We ran r2SCAN + spin-orbit coupling on hole-type charge carriers in double perovskite Ba2SmSbO6 and found that its S at carrier concentration 1e+18 cm⁻³ and T = 900 K is 859 uV/K, its S at carrier concentration 1e+19 cm⁻³ and T = 900 K is 661 uV/K, its S at carrier concentration 1e+20 cm⁻³ and T = 900 K is 463 uV/K and its S at carrier concentration 1e+21 cm⁻³ and T = 900 K is 264 uV/K.
When n-type carriers in zincospiroffite (Zn2Te3O8) is calculated with r2SCAN + spin-orbit coupling, the S at carrier concentration 1e+18 cm⁻³ and T = 900 K is -763 uV/K, the S at carrier concentration 1e+19 cm⁻³ and T = 900 K is -564 uV/K, the S at carrier concentration 1e+20 cm⁻³ and T = 900 K is -366 uV/K and the S at carrier concentration 1e+21 cm⁻³ and T = 900 K is -166 uV/K.
We ran HSE06 + spin-orbit coupling on n-type carriers in SrCaMgSbP (Cmc21) and found that its S at carrier concentration 1e+18 cm⁻³ and T = 900 K is -557 uV/K, its S at carrier concentration 1e+19 cm⁻³ and T = 900 K is -361 uV/K, its S at carrier concentration 1e+20 cm⁻³ and T = 900 K is -184 uV/K and its S at carrier concentration 1e+21 cm⁻³ and T = 900 K is -77 uV/K.
We ran HSE06 + spin-orbit coupling on n-type carriers in MgZnSe2 (Cm) and found that its S at carrier concentration 1e+18 cm⁻³ and T = 900 K is -415 uV/K, its S at carrier concentration 1e+19 cm⁻³ and T = 900 K is -225 uV/K and its S at carrier concentration 1e+20 cm⁻³ and T = 900 K is -79 uV/K.
When holes in Sr2Ti7O16 (R-3) is calculated with r2SCAN + spin-orbit coupling, the S at carrier concentration 1e+18 cm⁻³ and T = 900 K is 834 uV/K, the S at carrier concentration 1e+19 cm⁻³ and T = 900 K is 636 uV/K, the S at carrier concentration 1e+20 cm⁻³ and T = 900 K is 438 uV/K and the S at carrier concentration 1e+21 cm⁻³ and T = 900 K is 240 uV/K.
When n-type carriers in HgZn2Se3 (Cc) is calculated with r2SCAN + spin-orbit coupling, the S at carrier concentration 1e+18 cm⁻³ and T = 900 K is -330 uV/K and the S at carrier concentration 1e+19 cm⁻³ and T = 900 K is -159 uV/K.
When hole-type charge carriers in half-Heusler YPdSb is calculated with HSE06 + spin-orbit coupling, the S at carrier concentration 1e+18 cm⁻³ and T = 900 K is 42 uV/K, the S at carrier concentration 1e+19 cm⁻³ and T = 900 K is 126 uV/K and the S at carrier concentration 1e+20 cm⁻³ and T = 900 K is 147 uV/K.
When n-type carriers in rocksalt YAs is calculated with HSE06 + spin-orbit coupling, the S at carrier concentration 1e+18 cm⁻³ and T = 900 K is -26 uV/K, the S at carrier concentration 1e+19 cm⁻³ and T = 900 K is -27 uV/K, the S at carrier concentration 1e+20 cm⁻³ and T = 900 K is -33 uV/K and the S at carrier concentration 1e+21 cm⁻³ and T = 900 K is -44 uV/K.
When hole-type charge carriers in Zn2TeS (Cm) is calculated with HSE06 + spin-orbit coupling, the S at carrier concentration 1e+18 cm⁻³ and T = 900 K is 647 uV/K, the S at carrier concentration 1e+19 cm⁻³ and T = 900 K is 449 uV/K, the S at carrier concentration 1e+20 cm⁻³ and T = 900 K is 254 uV/K and the S at carrier concentration 1e+21 cm⁻³ and T = 900 K is 71 uV/K.
We ran r2SCAN + spin-orbit coupling on hole-type charge carriers in LaAsTe (Pnma) (remark: The undoped crystal's own electrons and holes change the coefficient by 10 μV/K or more up to 10¹⁸ per cm³ at 300 K, up to 10¹⁹ at 600 K and up to 10²⁰ at 900 K, and the second set's often at heavier doping and lower temperature too. Those values hang on the gap, and on giving electrons and holes the same relaxation time. r2SCAN usually makes a gap too narrow. HSE06 gives these bands a gap of 0.39 eV) and found that its S at carrier concentration 1e+18 cm⁻³ and T = 900 K is 0 uV/K, its S at carrier concentration 1e+19 cm⁻³ and T = 900 K is 44 uV/K, its S at carrier concentration 1e+20 cm⁻³ and T = 900 K is 196 uV/K and its S at carrier concentration 1e+21 cm⁻³ and T = 900 K is 72 uV/K.
When hole-type charge carriers in HgZnSe2 (Pna21) is calculated with r2SCAN + spin-orbit coupling (remark: The undoped crystal's own electrons and holes change the coefficient by 10 μV/K or more up to 10¹⁸ per cm³ at 600 K and up to 10¹⁹ at 900 K, and the second set's often at heavier doping and lower temperature too. Those values, of which some even have their sign reversed, hang on the gap, and on giving electrons and holes the same relaxation time. r2SCAN usually makes a gap too narrow. HSE06 gives these bands a gap of 0.96 eV), the S at carrier concentration 1e+18 cm⁻³ and T = 900 K is -151 uV/K, the S at carrier concentration 1e+19 cm⁻³ and T = 900 K is 373 uV/K, the S at carrier concentration 1e+20 cm⁻³ and T = 900 K is 268 uV/K and the S at carrier concentration 1e+21 cm⁻³ and T = 900 K is 115 uV/K.
When hole-type charge carriers in NaCl-type KBr is calculated with r2SCAN + spin-orbit coupling, the S at carrier concentration 1e+18 cm⁻³ and T = 900 K is 810 uV/K, the S at carrier concentration 1e+19 cm⁻³ and T = 900 K is 612 uV/K, the S at carrier concentration 1e+20 cm⁻³ and T = 900 K is 414 uV/K and the S at carrier concentration 1e+21 cm⁻³ and T = 900 K is 224 uV/K.
When electrons in La2Ag2Ti3O10 (I4/mmm) is calculated with r2SCAN + spin-orbit coupling, the S at carrier concentration 1e+18 cm⁻³ and T = 900 K is -580 uV/K, the S at carrier concentration 1e+19 cm⁻³ and T = 900 K is -383 uV/K, the S at carrier concentration 1e+20 cm⁻³ and T = 900 K is -193 uV/K and the S at carrier concentration 1e+21 cm⁻³ and T = 900 K is -95 uV/K.
When n-type carriers in MgCdTe2 (Cm) is calculated with r2SCAN + spin-orbit coupling, the S at carrier concentration 1e+18 cm⁻³ and T = 900 K is -410 uV/K, the S at carrier concentration 1e+19 cm⁻³ and T = 900 K is -221 uV/K and the S at carrier concentration 1e+20 cm⁻³ and T = 900 K is -90 uV/K.
When electrons in SrCaZnAsP (Cmc21) is calculated with HSE06 + spin-orbit coupling, the S at carrier concentration 1e+18 cm⁻³ and T = 900 K is -547 uV/K, the S at carrier concentration 1e+19 cm⁻³ and T = 900 K is -351 uV/K, the S at carrier concentration 1e+20 cm⁻³ and T = 900 K is -172 uV/K and the S at carrier concentration 1e+21 cm⁻³ and T = 900 K is -73 uV/K.
When holes in In2SiS3 (P-1) is calculated with r2SCAN + spin-orbit coupling (remark: The undoped crystal's own electrons and holes change the coefficient by 10 μV/K or more up to 10¹⁸ per cm³ at 900 K, and the second set's often at heavier doping and lower temperature too. Those values hang on the gap, and on giving electrons and holes the same relaxation time. r2SCAN usually makes a gap too narrow. HSE06 gives these bands a gap of 1.02 eV), the S at carrier concentration 1e+18 cm⁻³ and T = 900 K is 297 uV/K, the S at carrier concentration 1e+19 cm⁻³ and T = 900 K is 377 uV/K, the S at carrier concentration 1e+20 cm⁻³ and T = 900 K is 192 uV/K and the S at carrier concentration 1e+21 cm⁻³ and T = 900 K is 56 uV/K.
We ran r2SCAN + spin-orbit coupling on electrons in BeZnGe2As4 (I-42m) (remark: The undoped crystal's own electrons and holes change the coefficient by 10 μV/K or more up to 10¹⁸ per cm³ at 300 K, up to 10¹⁹ at 600 K and up to 10¹⁹ at 900 K, and the second set's often at heavier doping and lower temperature too. Those values hang on the gap, and on giving electrons and holes the same relaxation time. r2SCAN can close a real gap. HSE06 gives these bands a gap of 0.37 eV) and found that its S at carrier concentration 1e+18 cm⁻³ and T = 900 K is -53 uV/K, its S at carrier concentration 1e+19 cm⁻³ and T = 900 K is -81 uV/K and its S at carrier concentration 1e+20 cm⁻³ and T = 900 K is -111 uV/K.
When n-type carriers in AgGeSiP3 (Cm) is calculated with r2SCAN + spin-orbit coupling (remark: The undoped crystal's own electrons and holes change the coefficient by 10 μV/K or more up to 10²⁰ per cm³ at 300 K, up to 10²⁰ at 600 K and up to 10²⁰ at 900 K, and the second set's often at heavier doping and lower temperature too. Those values hang on the overlap, and on giving electrons and holes the same relaxation time. r2SCAN can close a real gap. HSE06 gives these bands a gap of 0.31 eV), the S at carrier concentration 1e+18 cm⁻³ and T = 900 K is -61 uV/K, the S at carrier concentration 1e+19 cm⁻³ and T = 900 K is -66 uV/K, the S at carrier concentration 1e+20 cm⁻³ and T = 900 K is -106 uV/K and the S at carrier concentration 1e+21 cm⁻³ and T = 900 K is -119 uV/K.
We ran r2SCAN + spin-orbit coupling on hole-type charge carriers in AuGe2S2 (C2/m) (remark: The undoped crystal's own electrons and holes change the coefficient by 10 μV/K or more up to 10²¹ per cm³ at 300 K, up to 10²¹ at 600 K and up to 10²¹ at 900 K, and the second set's often at heavier doping and lower temperature too. Those values hang on the overlap, and on giving electrons and holes the same relaxation time. r2SCAN can close a real gap. HSE06 gives these bands no gap) and found that its S at carrier concentration 1e+18 cm⁻³ and T = 900 K is 26 uV/K, its S at carrier concentration 1e+19 cm⁻³ and T = 900 K is 26 uV/K, its S at carrier concentration 1e+20 cm⁻³ and T = 900 K is 26 uV/K and its S at carrier concentration 1e+21 cm⁻³ and T = 900 K is 22 uV/K.
We ran HSE06 + spin-orbit coupling on n-type carriers in BaSrTi2O6 (P4/mmm) and found that its S at carrier concentration 1e+18 cm⁻³ and T = 900 K is -750 uV/K, its S at carrier concentration 1e+19 cm⁻³ and T = 900 K is -552 uV/K, its S at carrier concentration 1e+20 cm⁻³ and T = 900 K is -355 uV/K and its S at carrier concentration 1e+21 cm⁻³ and T = 900 K is -168 uV/K.
We ran r2SCAN + spin-orbit coupling on hole-type charge carriers in CaSnN2 (R-3m) and found that its S at carrier concentration 1e+18 cm⁻³ and T = 900 K is 839 uV/K, its S at carrier concentration 1e+19 cm⁻³ and T = 900 K is 641 uV/K, its S at carrier concentration 1e+20 cm⁻³ and T = 900 K is 443 uV/K and its S at carrier concentration 1e+21 cm⁻³ and T = 900 K is 250 uV/K.
We ran HSE06 + spin-orbit coupling on holes in Zr3Pd4As4 (Pm) and found that its S at carrier concentration 1e+18 cm⁻³ and T = 900 K is -3 uV/K, its S at carrier concentration 1e+19 cm⁻³ and T = 900 K is -2 uV/K, its S at carrier concentration 1e+20 cm⁻³ and T = 900 K is 2 uV/K and its S at carrier concentration 1e+21 cm⁻³ and T = 900 K is 32 uV/K.
When n-type carriers in Ti3Pt4Sb4 (I-42m) is calculated with r2SCAN + spin-orbit coupling (remark: The undoped crystal's own electrons and holes change the coefficient by 10 μV/K or more up to 10¹⁹ per cm³ at 900 K, and the second set's often at heavier doping and lower temperature too. Those values hang on the gap, and on giving electrons and holes the same relaxation time. HSE06 gives these bands a gap of 1.37 eV), the S at carrier concentration 1e+18 cm⁻³ and T = 900 K is -81 uV/K, the S at carrier concentration 1e+19 cm⁻³ and T = 900 K is -477 uV/K, the S at carrier concentration 1e+20 cm⁻³ and T = 900 K is -341 uV/K and the S at carrier concentration 1e+21 cm⁻³ and T = 900 K is -177 uV/K.
When hole-type charge carriers in Sr2FeH6 (Fm-3m) is calculated with r2SCAN + spin-orbit coupling (remark: The undoped crystal's own electrons and holes change the coefficient by 10 μV/K or more up to 10¹⁸ per cm³ at 900 K, and the second set's often at heavier doping and lower temperature too. Those values hang on the gap, and on giving electrons and holes the same relaxation time. r2SCAN usually makes a gap too narrow. HSE06 gives these bands a gap of 3.68 eV; The holes are so heavy that they may hop rather than move in bands, which the calculation assumes), the S at carrier concentration 1e+18 cm⁻³ and T = 900 K is 942 uV/K, the S at carrier concentration 1e+19 cm⁻³ and T = 900 K is 789 uV/K, the S at carrier concentration 1e+20 cm⁻³ and T = 900 K is 590 uV/K and the S at carrier concentration 1e+21 cm⁻³ and T = 900 K is 392 uV/K.
When hole-type charge carriers in Hg2BeTe3 (Cmc21) is calculated with r2SCAN + spin-orbit coupling (remark: The undoped crystal's own electrons and holes change the coefficient by 10 μV/K or more up to 10¹⁸ per cm³ at 900 K, and the second set's often at heavier doping and lower temperature too. Those values hang on the gap, and on giving electrons and holes the same relaxation time. r2SCAN usually makes a gap too narrow. HSE06 gives these bands a gap of 0.93 eV), the S at carrier concentration 1e+18 cm⁻³ and T = 900 K is 237 uV/K, the S at carrier concentration 1e+19 cm⁻³ and T = 900 K is 372 uV/K, the S at carrier concentration 1e+20 cm⁻³ and T = 900 K is 201 uV/K and the S at carrier concentration 1e+21 cm⁻³ and T = 900 K is 68 uV/K.
When electrons in AgGe2As3 (Cc) is calculated with HSE06 + spin-orbit coupling, the S at carrier concentration 1e+18 cm⁻³ and T = 900 K is -5 uV/K, the S at carrier concentration 1e+19 cm⁻³ and T = 900 K is -16 uV/K, the S at carrier concentration 1e+20 cm⁻³ and T = 900 K is -92 uV/K and the S at carrier concentration 1e+21 cm⁻³ and T = 900 K is -58 uV/K.
We ran HSE06 + spin-orbit coupling on hole-type charge carriers in GeAsTe3 (P-31m) and found that its S at carrier concentration 1e+18 cm⁻³ and T = 900 K is -56 uV/K, its S at carrier concentration 1e+19 cm⁻³ and T = 900 K is 370 uV/K, its S at carrier concentration 1e+20 cm⁻³ and T = 900 K is 259 uV/K and its S at carrier concentration 1e+21 cm⁻³ and T = 900 K is 86 uV/K.
When n-type carriers in Ag8Te3Se (P1) is calculated with r2SCAN + spin-orbit coupling (remark: The undoped crystal's own electrons and holes change the coefficient by 10 μV/K or more up to 10¹⁹ per cm³ at 600 K and up to 10¹⁹ at 900 K, and the second set's often at heavier doping and lower temperature too. Those values hang on the gap, and on giving electrons and holes the same relaxation time. r2SCAN usually makes a gap too narrow. HSE06 gives these bands a gap of 0.56 eV), the S at carrier concentration 1e+18 cm⁻³ and T = 900 K is -122 uV/K, the S at carrier concentration 1e+19 cm⁻³ and T = 900 K is -160 uV/K and the S at carrier concentration 1e+20 cm⁻³ and T = 900 K is -101 uV/K.
We ran HSE06 + spin-orbit coupling on n-type carriers in Cu2GaAlSe2S2 (C2) and found that its S at carrier concentration 1e+18 cm⁻³ and T = 900 K is -434 uV/K, its S at carrier concentration 1e+19 cm⁻³ and T = 900 K is -244 uV/K and its S at carrier concentration 1e+20 cm⁻³ and T = 900 K is -104 uV/K.
We ran HSE06 + spin-orbit coupling on electrons in Sr4RhNbO8 (Cmmm) and found that its S at carrier concentration 1e+18 cm⁻³ and T = 900 K is -604 uV/K, its S at carrier concentration 1e+19 cm⁻³ and T = 900 K is -406 uV/K, its S at carrier concentration 1e+20 cm⁻³ and T = 900 K is -211 uV/K and its S at carrier concentration 1e+21 cm⁻³ and T = 900 K is -77 uV/K.
When electrons in CdAsP (I212121) is calculated with r2SCAN + spin-orbit coupling (remark: The undoped crystal's own electrons and holes change the coefficient by 10 μV/K or more up to 10¹⁸ per cm³ at 900 K, and the second set's often at heavier doping and lower temperature too. Those values hang on the gap, and on giving electrons and holes the same relaxation time. r2SCAN usually makes a gap too narrow. HSE06 gives these bands a gap of 1.16 eV), the S at carrier concentration 1e+18 cm⁻³ and T = 900 K is -471 uV/K, the S at carrier concentration 1e+19 cm⁻³ and T = 900 K is -350 uV/K and the S at carrier concentration 1e+20 cm⁻³ and T = 900 K is -172 uV/K.
When n-type carriers in Hf2ZrNiPd3As4 (Pm) is calculated with HSE06 + spin-orbit coupling, the S at carrier concentration 1e+18 cm⁻³ and T = 900 K is 5 uV/K, the S at carrier concentration 1e+19 cm⁻³ and T = 900 K is 5 uV/K, the S at carrier concentration 1e+20 cm⁻³ and T = 900 K is -2 uV/K and the S at carrier concentration 1e+21 cm⁻³ and T = 900 K is -46 uV/K.